DFT results

gallium phosphide (space group P6_3mc), cleavage fracture on (10-10) planes, wurtzite, cleaved across the 2.22 Å interlayer spacing, mixed Ga/P termination on both faces by HSE06 on r2SCAN geometries (remark: not checked against measurements) => Griffith work of fracture after relaxation in a 1×1 in-plane cell (both fracture surfaces together) 1.481 J m⁻²
strontium oxide (space group Fm-3m), cleavage fracture on (211) planes, strontium and oxygen in the top layer of each fracture surface, split between planes spaced 1.05 Å apart by r2SCAN+rVV10 on r2SCAN geometries (remark: not checked against measurements; may depend on the slab's thickness) => Griffith work of fracture after relaxation in a 1×1 in-plane cell (both fracture surfaces together) 3.36 J m⁻²
tungsten disulfide (space group P6_3/mmc), cleavage fracture on (0001) planes, 2H stacking, split between two sulfur planes initially separated by 3.12 Å by rev-vdW-DF2 on rescaled r2SCAN+rVV10 geometries (remark: not checked against measurements) => Griffith work of fracture after relaxation in a 1×1 in-plane cell (both fracture surfaces together) 0.374 J m⁻², ideal work of separation W_sep to create two unrelaxed surfaces 0.374 J m⁻², σ_max in rigid decohesion (estimated at the r2SCAN+rVV10 peak-traction opening) 1.85 GPa
Mg (space group P63/mmc), cleavage on the (01-12) plane, with a stepped cut in a cell of 3.17 × 15.06 Å by PBEsol on rescaled r2SCAN geometries (remark: not checked against measurements) => ideal work of separation to form two relaxed surfaces in the most favorable configuration found with r2SCAN 1.564 J m⁻²
zirconium trialuminide (space group I4/mmm), cleavage fracture on (101) planes, D0₂₃ structure, cleaved between planes 0.49 Å apart, Al-terminated on both sides by r2SCAN+rVV10 on r2SCAN geometries (remark: not checked against measurements) => Griffith work of fracture after relaxation in a 1×1 in-plane cell (both fracture surfaces together) 4.03 J m⁻², ideal work of separation W_sep to create two unrelaxed surfaces 4.27 J m⁻², maximum traction under rigid separation (estimated at the r2SCAN peak-traction opening) 25.7 GPa
ZnTe (space group F-43m), cleavage on the (100) plane, with a stepped cut in a cell of 6.12 × 6.12 Å by HSE06 on r2SCAN geometries (remark: not checked against measurements; the clean faces are a reconstruction, which may need heat to form; may depend on the slab's thickness) => ideal work of separation to form two relaxed surfaces in the most favorable configuration found with r2SCAN 0.826 J m⁻²
zinc sulfide (space group P6_3mc), cleavage fracture on (10-10) planes, wurtzite, cleaved across the 2.20 Å interlayer spacing, mixed Zn/S termination on both faces by HSE06 on r2SCAN geometries (remark: not checked against measurements) => Griffith work of fracture after relaxation in a 1×1 in-plane cell (both fracture surfaces together) 0.867 J m⁻²
ruthenium aluminide (space group Pm-3m), cleavage fracture on (311) planes, cleavage between adjacent Ru and Al planes spaced 0.45 Å apart by r²SCAN (remark: not checked against measurements; r2SCAN probably overstates the clean faces' magnetism) => Griffith work of fracture after relaxation in a 1×1 in-plane cell (both fracture surfaces together) 5.64 J m⁻², ideal work of separation W_sep to create two unrelaxed surfaces 5.98 J m⁻², maximum traction under rigid separation 36.3 GPa, displacement jump at peak traction 0.6 Å, unrelaxed cleavage energy per broken bond 0.50 eV
Ir (space group Fm-3m), cleavage through a sheet of In on Ir sites in the (111) plane, 3.91 In per nm² or 1 per 4 primitive cells of the plane, neutral cell, cut between atomic planes 2.22 Å apart by r²SCAN (remark: not checked against measurements) => relaxed W_sep (total for the two surfaces) 4.06 J m⁻²
nickel germanide (space group Pnma), cleavage fracture on (001) planes, MnP structure, setting with c > a > b, interlayer spacing 1.00 Å at the cut, Ge termination on both surfaces by PBEsol on rescaled r2SCAN geometries (remark: not checked against measurements) => Griffith work of fracture after relaxation in a 1×1 in-plane cell (both fracture surfaces together) 3.34 J m⁻², ideal work of separation W_sep to create two unrelaxed surfaces 3.53 J m⁻², maximum traction under rigid separation (estimated at the r2SCAN peak-traction opening) 22.7 GPa
CuAu (space group P4/mmm), cleavage fracture on (100) planes, L1₀-ordered, cleavage between atomic layers 2.01 Å apart, exposing copper and gold on each side by r2SCAN+rVV10 on r2SCAN geometries (remark: not checked against measurements) => Griffith work of fracture after relaxation in a 1×1 in-plane cell (both fracture surfaces together) 3.17 J m⁻², ideal work of separation W_sep to create two unrelaxed surfaces 3.22 J m⁻², maximum traction under rigid separation (estimated at the r2SCAN peak-traction opening) 20.3 GPa
boron nitride (space group F-43m), cleavage fracture on (111) planes, cleavage between adjacent B and N planes spaced 1.56 Å apart by r2SCAN+rVV10 on r2SCAN geometries (remark: not checked against measurements; may depend on the slab's thickness; the slab has begun to turn into another phase) => Griffith work of fracture after relaxation in a 1×1 in-plane cell (both fracture surfaces together) 12.18 J m⁻²